Ni5Si in P-62m, +2.25% axial strain along [11-20] at fixed cross-section
functional: PET-MAD-S 1.6 (machine-learned potential)
energy relative to the unstrained cell: 5.157 meV/atom
uniaxial stress, positive in tension: 6.873 GPa

NaNiTl2F6 in I4/mmm, lattice fixed to that of NaPdTl2F6
functional: DFT-HSE06
largest spin moment on one atom: 0.880 μB

Ba2SrCdTe4 in Imma, ordered, space group Imma, 62% unlike pairs
functional: DFT (LDA)
hole mass (harmonic mean over directions): 0.291 m_e

Li3GaN2 in Ia-3, -3% biaxial strain in (110), no Poisson relaxation
functional: DFT-HSE06
calculated band gap: 3.73 eV
experiment: unstrained Li3GaN2 (Li3AlN2 type, Ia-3): optical gap = 4.15 eV (298 K, optical absorbance and photoacoustic)